With r2SCAN on HSE06 geometries, we obtain for a Pd-for-Mg substitution in B1 MgO (charge +1, spin 1/2, about D4h symmetry) a net unpaired spin on all magnesium atoms combined of 0.01 electrons, a net unpaired spin on all oxygen atoms combined of 0.38 electrons and a net unpaired spin on all palladium atoms combined of 0.60 electrons. Calculations on a Mg-for-Zr substitution adjacent to a Ta-for-Zr substitution in monoclinic ZrO2 (space group #14) (charge -2, spin 1/2, about C1 symmetry) with PBEsol on HSE06 geometries yield a net unpaired spin on all magnesium atoms combined of 0.00 electrons, a net unpaired spin on all oxygen atoms combined of 0.28 electrons, a net unpaired spin on all tantalum atoms combined of 0.46 electrons and a net unpaired spin on all zirconium atoms combined of 0.26 electrons.